Compound	System	Theory	Remark	Shortest bond from adsorbate F to surface Ta [Å]	Largest change in C-F bond length on adsorption [Å]
hexafluorobutadiene adsorbed on bare Ta(110)	coverage 0.81 per nm², intact	r2SCAN+rVV10	at best metastable, as a reacted form is lower in r2SCAN+rVV10	2.54	0.029